Simulation summary

DFT-HSE06 predicts that Ir₂SbAsTe₂ (P2₁, #4) has a calculated bandgap of 1.2 eV. MS1 predicts that Ag₂TeO₃ (001) (P2₁/c, #14) (slab thickness = 7.2 Å) has a calculated bandgap of 1.6 eV. DFT-HSE06 predicts that the beryllium zinc cadmium telluride BeZnCd₄Te₆ (Cm, #8) has a calculated bandgap of 2.0 eV. HSEsol predicts that Pd4As (P-421c) has a calculated bandgap of 0.0 eV. DFT-r2SCAN predicts that the sodium chromium oxide Na₃CrO₄ (I4̄2m, #121) (remark: doubtful) has a calculated bandgap of 0.2 eV. DFT (LDA) gives the (0001) surface of CoPt2Al4 (R-3m) (20.3 Å film) a calculated bandgap of 0.0 eV. HISS predicts that ScCuOS (101) (P4/nmm, #129) (slab thickness = 13.2 Å) (remark: doubtful: the cells may differ in a second way, such as a distortion that only some of them made, so their differences needn't come from the stated change) has a calculated bandgap of 2.5 eV. DFT-PBEsol predicts that the (001) surface of Ag-Al compound Ag₈Al (I4/mmm, #139) (slab thickness = 6.1 Å) has a calculated bandgap of 0.0 eV. B3LYP gives In₆PAs₅ (R3, #146) a calculated bandgap of 0.8 eV. DFT-HSE06 predicts that the (001) surface of Sc-Ir-Ga compound ScIrGa₂ (P2₁/m, #11) (slab thickness = 4.8 Å) has a calculated bandgap of 0.0 eV. PBEsol+DMFT predicts that the Ti-Fe-Al compound Ti₄Fe₅Al (P4/mmm, #123) has a calculated bandgap of 0.0 eV. DFT-r2SCAN predicts that the (101̄0) surface of titanium zinc nitride Ti₃ZnN (P6₃/mmc, #194) (slab thickness = 19.6 Å) has a calculated bandgap of 0.0 eV. DFT-r2SCAN gives the magnesium tin oxide MgSn₃O₄ (I4mm, #107) a calculated bandgap of 1.3 eV. r2SCAN+rVV10 gives Ru2PtNiAl4 (P4/mmm) a calculated bandgap of 0.0 eV. HSE12s+SOC predicts that ordered IrIn₀.₅Ga₀.₅ (110) (P4/mmm, #123) (slab thickness = 6.3 Å) has a calculated bandgap of 0.0 eV. TPSSh gives the calcium zinc tungsten oxide CaZnW₂O₈ (I4̄, #82) a calculated bandgap of 3.8 eV. DFT-HSE06 predicts that the Co-Ni-Cu compound Co₃NiCu₂ (P6̄m2, #187) has a calculated bandgap of 0.0 eV. HISS+SOC predicts that the (112̄0) surface of strontium palladium antimonide SrPdSb (P6̄m2, #187) (slab thickness = 4.5 Å) has a calculated bandgap of 0.0 eV. DFT-HSE06 predicts that the (100) surface of hafnium cobalt germanide Hf₂CoGe₂ (P4/mbm, #127) (slab thickness = 12.4 Å) has a calculated bandgap of 0.0 eV. DFT-HSE06 gives the (112̄0) surface of neodymium aluminum hydride NdAlH₆ (R3̄m, #166) (slab thickness = 6.3 Å) a calculated bandgap of 3.4 eV. DFT-PBEsol gives Cs₂GeI₄ (100) (I4/mmm, #139) (slab thickness = 14.5 Å) a calculated bandgap of 1.0 eV. DFT-HSE06 predicts that the (0001) surface of neptunium chloride NpCl₃ (P6₃/m, #176) (slab thickness = 10.5 Å) has a calculated bandgap of 3.2 eV. DFT-PBEsol gives the (110) surface of Ru-Pt compound RuPt (P4/nmm, #129) (slab thickness = 5.7 Å) a calculated bandgap of 0.0 eV. GW (G0W0 from r2SCAN) predicts that the Ba-Sr-Bi compound Ba₂SrBi₂ (P3̄m1, #164) has a calculated bandgap of 0.8 eV.